DFT results

When Eu2Co3RuSi4 (C222) is calculated with SevenNet-l3i5 (machine-learned potential), the polycrystalline shear modulus in the Voigt-Reuss-Hill approximation is 54.08 GPa, the modulus of elasticity (Hill average) is 138.9 GPa, the max. Γ phonon freq. (computed cell) is 402.2 1/cm, the EuRu$_{2}$Si$_{2}$–EuCo$_{2}$Si$_{2}$ mixing energy (I4/mmm endmembers as reference) is 13.18 meV per atom, the Poisson's ratio (Voigt–Reuss–Hill average) is 0.284 and the polycrystalline longitudinal elastic wave velocity v$_{l}$ is 4.997 km/s.
When tetragonal Al$_{4}$AsSb$_{3}$ (I$\bar{4}$2m) is calculated with DFT (r2SCAN), the calculated max. energy gap near E$_{F}$ is 1.405 eV and the calculated gap between the highest occupied and lowest unoccupied levels is 1.405 eV.
When neutral $\mathrm{V_{Rh}}$ in tetragonal TiRh$_{2}$Sn (I4/mmm) (32-atom cell) is calculated with hybrid DFT (HSE06) (remark: doubtful: the average over energy may be far from the value at the Fermi level itself, and can even change the other way), the DOS near E$_{F}$ (about ±0.4 eV) is 0.218 states/eV per atom.
When CsCl-type RhIn (Pm$\bar{3}$m) is calculated with WC, the DOS near E$_{F}$ (about ±0.4 eV) is 0.517 states/eV per atom.
We ran HISS on the (101) surface of NbAu2Zn3 (P4/mmm) (11.1 Å film) and found that its work function is 4.70 eV.
We ran r2SCAN+SOC on cubic TiTaMoRh (F$\bar{4}$3m) and found that its average volume per atom is 15.6 Å^3/atom.
When neutral $\mathrm{Se_{Bi}}$ in rhombohedral GeBi$_{2}$Se$_{4}$ (R$\bar{3}$m) (under +0.8% of biaxial strain in the (0001) plane (on the ordered crystal's own axes), 28-atom cell, from the pure elements) is calculated with BEEF-vdW (remark: doubtful: it includes the strain energy of another functional's geometry), the energy of formation is -0.51 eV.
We ran DFT (r2SCAN) on orthorhombic Sr$_{2}$CaIr (010) (Pnma) (14.5 Å film) (remark: doubtful: the k-mesh, or the interpolation on it, may be too coarse) and found that its work function is 2.50 eV.
We ran hybrid DFT (HSE06) on neutral $\mathrm{Pd_{P}}$ in cubic BaPdP (P2$_{1}$3) (24-atom cell, from the pure elements) (remark: doubtful: it includes the strain energy of another functional's geometry) and found that its energy of formation is 1.66 eV.
When orthorhombic CoAsO$_{4}$ (Pnc2) is calculated with optB88-vdW, the calculated max. energy gap near E$_{F}$ is 0.215 eV and the calculated gap between the highest occupied and lowest unoccupied levels is 0.215 eV.
When $\mathrm{C_{N}}$ (site 5 of 7) in tetragonal Hf$_{3}$Zr$_{3}$TiN$_{7}$ (I4mm) (7.14% C) is calculated with optB88-vdW, the DOS near E$_{F}$ (about ±0.4 eV) is 0.337 states/eV per atom.
We ran Stillinger-Weber (force field) on rhombohedral Cd$_{3}$Hg$_{2}$S$_{2}$Se$_{3}$ (R3m) and found that its polycrystalline shear modulus in the Voigt-Reuss-Hill approximation is 28.91 GPa, its modulus of elasticity (Hill average) is 74.10 GPa, its c$_{11}$ is 97.44 GPa, its c$_{12}$ is 36.46 GPa, its c$_{13}$ is 34.64 GPa and its c$_{33}$ is 102.8 GPa.
When monoclinic GeBiGaTe$_{4}$ (C2/m) is calculated with r2SCAN+SOC (remark: doubtful: it includes the strain energy of another functional's geometry), the enthalpy of formation is -0.11 eV/atom.
When orthorhombic ZrNi$_{5}$Pt$_{3}$ (Imm2) is calculated with EAM (force field), the average volume per atom is 13.1 Å^3/atom.
We ran HSE03 on the (110) surface of Co2PtNi2 (I4/mmm) (5.5 Å film) (remark: doubtful: the run may have ended in a false, metastable or unconverged electronic or spin state) and found that its work function is 4.70 eV.
We ran PET-OMat-S (machine-learned potential) on $\mathrm{Zr_{Ti}}$ in cubic TiNb$_{3}$ (Fm$\bar{3}$m) (1 in 8) and found that its substitutional energy is 0.24 eV.
When orthorhombic Ni$_{5}$Ru$_{3}$Si$_{12}$ (C222) is calculated with DFT (r2SCAN) (remark: doubtful: the cell and its end members may not have kept one structure), the Ru$_{2}$Si$_{3}$–Ni$_{2}$Si$_{3}$ mixing energy (P$\bar{4}$c2 endmembers as reference) is 73.42 meV per atom.
We ran DFT-PBEsol on orthorhombic Sc$_{2}$Se$_{3}$ (001) (Fddd) (22.8 Å film) and found that its surface energy σ is 0.50 J m⁻².
We ran r2SCANh+SOC on trigonal HfZrPtSe$_{6}$ (P3m1) and found that its calculated max. energy gap near E$_{F}$ is 0.598 eV and its calculated gap between the highest occupied and lowest unoccupied levels is 0.598 eV.
We ran DFT (r2SCAN) on tetragonal NbRhNi$_{2}$ (P4/mmm) and found that its average volume per atom is 12.9 Å^3/atom.
When $\mathrm{Sc_{Hf}}$ in tetragonal HfPtNiZn (I$\bar{4}$m2) (1 in 8) is calculated with hybrid DFT (HSE06), the substitutional energy is -0.35 eV.
We ran DFT (r2SCAN) on a neutral Si vacancy in Ta2VC2Si (I4mm) (30-atom cell) and found that its DOS near E$_{F}$ (about ±0.4 eV) is 0.371 states/eV per atom.
We ran DFT (r2SCAN) on neutral $\mathrm{Sb_{Bi}}$ in tetragonal Ca$_{4}$Bi$_{2}$Sb (I$\bar{4}$2d) (28-atom cell) and found that its DOS near E$_{F}$ (about ±0.4 eV) is 0.582 states/eV per atom.
We ran optB86b-vdW on neutral $\mathrm{Va_{V}}$ in hexagonal Ta$_{3}$VN$_{4}$ (P$\bar{6}$m2) (32-atom cell) (remark: doubtful: the moment doesn't fit the electron count, so bands are partly filled on this k-mesh) and found that its calculated gap between the highest occupied and lowest unoccupied levels is 0.000 eV.
We ran DFT (r2SCAN) on Lu substituting for Yb in YbHg (Pm-3m) (1 in 16) and found that its substitutional energy is 0.23 eV.
We ran TM on rhombohedral BaZrP$_{2}$ (11$\bar{2}$0) (R$\bar{3}$m) (9.8 Å film) and found that its work function is 3.33 eV.
When neutral $\mathrm{Ta_{Sn}}$ (site 2 of 2) in trigonal Ta$_{2}$Sn$_{2}$S$_{7}$Se (P3m1) (48-atom cell) is calculated with DFT (r2SCAN), the DOS near E$_{F}$ (about ±0.4 eV) is 0.344 states/eV per atom.
When $\mathrm{Se_{O}}$ in tetragonal Cs$_{3}$PtO$_{4}$ (I4/mmm) (1 in 16) is calculated with DFT-PBEsol (remark: doubtful: the cell isn't fully relaxed), the substitutional energy is 1.83 eV.
When the (010) surface of Nb5Cr (Cmmm) (20.0 Å film) is calculated with PET-OMAD-S (machine-learned potential), the surface energy σ is 2.08 J m⁻².
We ran r2SCAN+D3(BJ)-ATM on Cu7IrAl8O16 (C2/m) (close pair) (remark: doubtful: it includes the strain energy of another functional's geometry) and found that its pairwise interaction energy ΔE$_{int}$ (positive = repulsive) is -1.490 eV.
When hexagonal La$_{3}$IrNi$_{2}$Sn$_{3}$ (P$\bar{6}$2m) is calculated with DFT-PBEsol, the calculated electronic band gap is 0.00 eV.
We ran PET-OMat-S (machine-learned potential) on a neutral Ag vacancy (site 1 of 3) in LaAg6Al6 (C2/m) (26-atom cell, from the pure elements) and found that its energy of formation is 0.71 eV.